First-principles data

Calculations on Fe substituting for V (8-fold site) in V3Ag2 [I4/mmm] (1 in 15) with MS-PBEl yield a density of states within about 0.4 eV of the Fermi level of 0.890 states/eV per atom. Calculations on As_Ge in Ta6AlGe (tantalum aluminum germanide) [Pm-3] (1-in-4 replacement) with r²SCAN yield a density of states within about 0.4 eV of the Fermi level of 0.971 states/eV per atom.